Calculated properties

We ran DFT-PBEsol on PbVGe₂ [P4̄m2] (cell parameters taken from PbSiGe₂) and found that its mean distance to the closest neighbouring atom is 2.483 angstrom and its ⟨dNN⟩ (V site, 4-fold coordination) is 2.391 angstrom.

When W₂TiMoSe₈ [Pmm2] (ε_biax = -1% in the (010) plane) is calculated with r2SCAN+D3(BJ), the maximum distance from W to its first-shell neighbors is 2.528 angstrom and the strain perpendicular to the (010) plane is 0.438 %.

When Ir₃AuAlB₇ [Pm] is calculated with DFT-PBE (remark: doubtful: it includes the strain energy of another functional's geometry), the formation energy per atom is 0.08 eV atom⁻¹.

When MgZrOs₂C₄ [P4mm] (ε_biax = -2% in the (110) plane) is calculated with CHGNet 0.3.0 (machine-learned potential), the strain energy per atom is 9.242 meV atom⁻¹ and the average in-plane stress (σxx + σyy)/2 (tensile > 0) is -6.189 GPa.

We ran DFT-HSE06 on ordered Sn₀.₅Ge₀.₅O₂ [Cmmm] and found that its calculated lowest direct bandgap is 2.356 eV.

We ran DFT-PBEsol on SnSi₂O₆ [C2] (ε_biax = -2.25% in the (001) plane) and found that its lattice constant a is 8.993 angstrom, its length of lattice vector b is 4.759 angstrom, its c is 5.739 angstrom, its ρ is 3.663 g/cm³, its mean distance to the closest neighbouring atom is 1.662 angstrom and its minimum first-shell distance around Si is 1.623 angstrom.

When LuAuGe [P6₃mc] (uniaxial [112̄0] strain of -0.75%) is calculated with DFT-PBE, the strain energy per atom is 0.352 meV atom⁻¹ and the uniaxial stress (+ tensile, − compressive) is -0.707 GPa.

We ran PET-OMAD-S (machine-learned potential) on In₂AlP₃ [P3m1] and found that its formation energy per atom is -0.30 eV atom⁻¹.